Crystal & Symmetry & Theory & Remark & Result \\
\hline
B1 F6 In3 & No. 63 & r2SCAN+rVV10 & has imaginary modes & wavenumber of the most imaginary phonon mode -46 cm^-1; maximum phonon wavenumber 1129 cm^-1; maximum ω$_{LO}$(Γ) 1129 cm^-1 \\
Mg1 Mo1 O6 Ti1 & No. 102 & r²SCAN & has imaginary modes & wavenumber of the most imaginary phonon mode -187 cm^-1; maximum phonon wavenumber 865 cm^-1 \\